First-principles data

Within r2SCAN on HSE06 geometries, substitutional N on the C site adjacent to substitutional O on the C site in 4H-SiC (4H polytype, charge 0, spin 1/2, on the hexagonal site of C and the quasi-cubic site of C, about Cs symmetry, nucleus: C with 4 Si at 1.86 to 1.89 Å, 4.46 Å from the atom with the most spin, mean of 2 alike) (remark: this charge is never the stable one; in a test radical the isotropic part was over 25% off the all-electron value) is found to have an A_iso(¹³C) of 16.4 MHz and an axial component b of the carbon-13 hyperfine tensor (A∥ = a + 2b) of 0.69 MHz.